DFT results

According to SCAN, a (010) slab of Pb4SSe3 [C2/m] (10.7 Å film) has an ionization energy of 4.7 eV.